[transition-state theory on rev-vdW-DF2//r2SCAN+rVV10] a-Al₂O₃ (7.2 OH/nm²), reaction Hf(MeCp)2Me(OMe) → Hf(MeCp)2(OMe)* + Me* (Hf(MeCp)2Me(OMe) = methoxo(methyl)bis(methylcyclopentadienyl)hafnium), at a gas pressure of 10 Pa, in a 2.22 nm² simulation cell (remark: this method missed its lab check on sticking probabilities; includes a rearrangement of the surface; one patch of a glass that a learned potential made; the slab has a lower form; with estimated vibrations): log10 of the rate constant of the reaction from the adsorbed state in s⁻¹ (250 °C) = 2.8
[optB88-vdW//rev-vdW-DF2] loss of H from the side group of cyclo[C(C(CH)(CH₃))CHCHC(CH₂)CHCH]* to the surface, giving cyclo[C(C(C)(CH₃))CHCHC(CH₂)CHCH]* + H*, on Ru(101̄1) (remark: not checked against measurements): reaction energy (each species adsorbed separately) = -0.25 eV